DFT results

## threefold-coordinated Si atom bonded to two Si and one O, close to the SiO2/Si(001) interface, 1.2 Å into the Si from interface 1, total charge 0, reaction: Si-H + NH3 → Si-NH2 + H2
HSE results
remark: one path at one site in one model; not checked against measurements
relative energy of the initial configuration (zero: neutral passivated defect alone + gaseous NH3): -0.02 eV
transition-state energy relative to the isolated neutral passivated site and gas-phase NH3: 0.82 eV
energy of the final state with respect to the neutral passivated site alone and a free NH3 molecule: -0.08 eV